{"compound": "HgCd3Sb3As2P3", "space_group": "P21", "system": "temperature: 300", "method": "Boltzmann equation in PET-MAD, on a structure that the potential relaxed and DFT didn't", "coherence (tunnelling) conductivity normalised to total κ_L at room temperature (BTE, MLIP force constants) [%]": 9.08, "four-phonon scattering rate normalized to the total rate for heat-carrying phonons at room temperature (BTE with MLP force constants) [%]": 11.7, "MFP below which phonons contribute 50% of κ_lat at room temperature (ML potential, BTE) [nm]": 61.2, "κ_lat (a axis, 300 K, MLIP-BTE) [W/(m·K)]": 1.01, "b-axis lattice thermal conductivity at room temperature (machine-learned interatomic potential, phonon BTE) [W/(m·K)]": 0.88, "c-axis κ_lat at room temperature from Boltzmann transport with a machine-learned force field [W/(m·K)]": 1.08}
{"compound": "BaCu6O4", "space_group": "Pban", "system": "temperature: 300", "method": "Boltzmann equation in PET-MAD, on a structure that the potential relaxed and DFT didn't", "coherence (tunnelling) conductivity normalised to total κ_L at room temperature (BTE, MLIP force constants) [%]": 23.66, "four-phonon scattering rate normalized to the total rate for heat-carrying phonons at room temperature (BTE with MLP force constants) [%]": 15.6, "MFP below which phonons contribute 50% of κ_lat at room temperature (ML potential, BTE) [nm]": 5.4, "κ_lat (a axis, 300 K, MLIP-BTE) [W/(m·K)]": 1.44, "b-axis lattice thermal conductivity at room temperature (machine-learned interatomic potential, phonon BTE) [W/(m·K)]": 1.22, "c-axis κ_lat at room temperature from Boltzmann transport with a machine-learned force field [W/(m·K)]": 0.69}
{"compound": "SrHf(BO3)2", "space_group": "R-3", "system": "temperature: 300", "method": "Boltzmann equation in PET-MAD, on a structure that the potential relaxed and DFT didn't", "coherence (tunnelling) conductivity normalised to total κ_L at room temperature (BTE, MLIP force constants) [%]": 6.83, "four-phonon scattering rate normalized to the total rate for heat-carrying phonons at room temperature (BTE with MLP force constants) [%]": 10.3, "MFP below which phonons contribute 50% of κ_lat at room temperature (ML potential, BTE) [nm]": 15.8, "κ_lat (a axis, 300 K, MLIP-BTE) [W/(m·K)]": 4.09, "b-axis lattice thermal conductivity at room temperature (machine-learned interatomic potential, phonon BTE) [W/(m·K)]": 4.09, "c-axis κ_lat at room temperature from Boltzmann transport with a machine-learned force field [W/(m·K)]": 3.55}
{"compound": "chalcopyrite AgGaSe2", "system": "temperature: 300", "method": "Boltzmann equation in PET-MAD, on a structure that the potential relaxed and DFT didn't", "coherence (tunnelling) conductivity normalised to total κ_L at room temperature (BTE, MLIP force constants) [%]": 13.11, "four-phonon scattering rate normalized to the total rate for heat-carrying phonons at room temperature (BTE with MLP force constants) [%]": 28.5, "MFP below which phonons contribute 50% of κ_lat at room temperature (ML potential, BTE) [nm]": 10.3, "κ_lat (a axis, 300 K, MLIP-BTE) [W/(m·K)]": 0.94, "b-axis lattice thermal conductivity at room temperature (machine-learned interatomic potential, phonon BTE) [W/(m·K)]": 0.94, "c-axis κ_lat at room temperature from Boltzmann transport with a machine-learned force field [W/(m·K)]": 0.83, "measured": "thermal conductivity = 1.1 W/(m K) (single crystal, in the basal plane), thermal conductivity = 1 W/(m K) (single crystal, along c)"}
{"compound": "Li3Al4AsS6", "space_group": "R3", "system": "temperature: 300", "method": "Boltzmann equation in PET-MAD, on a structure that the potential relaxed and DFT didn't", "coherence (tunnelling) conductivity normalised to total κ_L at room temperature (BTE, MLIP force constants) [%]": 0.69, "four-phonon scattering rate normalized to the total rate for heat-carrying phonons at room temperature (BTE with MLP force constants) [%]": 8.3, "MFP below which phonons contribute 50% of κ_lat at room temperature (ML potential, BTE) [nm]": 241.8, "κ_lat (a axis, 300 K, MLIP-BTE) [W/(m·K)]": 20.68, "b-axis lattice thermal conductivity at room temperature (machine-learned interatomic potential, phonon BTE) [W/(m·K)]": 20.68, "c-axis κ_lat at room temperature from Boltzmann transport with a machine-learned force field [W/(m·K)]": 19.25}
{"compound": "LiHfIrSi", "space_group": "F-43m", "system": "temperature: 300", "method": "Boltzmann equation in PET-MAD, on a structure that the potential relaxed and DFT didn't", "coherence (tunnelling) conductivity normalised to total κ_L at room temperature (BTE, MLIP force constants) [%]": 2.90, "four-phonon scattering rate normalized to the total rate for heat-carrying phonons at room temperature (BTE with MLP force constants) [%]": 5.3, "MFP below which phonons contribute 50% of κ_lat at room temperature (ML potential, BTE) [nm]": 40.6, "κ_lat (a axis, 300 K, MLIP-BTE) [W/(m·K)]": 4.98, "b-axis lattice thermal conductivity at room temperature (machine-learned interatomic potential, phonon BTE) [W/(m·K)]": 4.98, "c-axis κ_lat at room temperature from Boltzmann transport with a machine-learned force field [W/(m·K)]": 4.98}
{"compound": "YGe2Si6O", "space_group": "R-3m", "system": "temperature: 300", "method": "Boltzmann equation in PET-MAD, on a structure that the potential relaxed and DFT didn't", "coherence (tunnelling) conductivity normalised to total κ_L at room temperature (BTE, MLIP force constants) [%]": 2.43, "four-phonon scattering rate normalized to the total rate for heat-carrying phonons at room temperature (BTE with MLP force constants) [%]": 6.4, "MFP below which phonons contribute 50% of κ_lat at room temperature (ML potential, BTE) [nm]": 56.6, "κ_lat (a axis, 300 K, MLIP-BTE) [W/(m·K)]": 29.37, "b-axis lattice thermal conductivity at room temperature (machine-learned interatomic potential, phonon BTE) [W/(m·K)]": 29.37, "c-axis κ_lat at room temperature from Boltzmann transport with a machine-learned force field [W/(m·K)]": 7.58}
{"compound": "Be2GeSiN4", "space_group": "I-42m", "system": "temperature: 300", "method": "Boltzmann equation in PET-MAD, on a structure that the potential relaxed and DFT didn't", "coherence (tunnelling) conductivity normalised to total κ_L at room temperature (BTE, MLIP force constants) [%]": 0.19, "four-phonon scattering rate normalized to the total rate for heat-carrying phonons at room temperature (BTE with MLP force constants) [%]": 1.5, "MFP below which phonons contribute 50% of κ_lat at room temperature (ML potential, BTE) [nm]": 220.0, "κ_lat (a axis, 300 K, MLIP-BTE) [W/(m·K)]": 99.33, "b-axis lattice thermal conductivity at room temperature (machine-learned interatomic potential, phonon BTE) [W/(m·K)]": 99.33, "c-axis κ_lat at room temperature from Boltzmann transport with a machine-learned force field [W/(m·K)]": 65.97}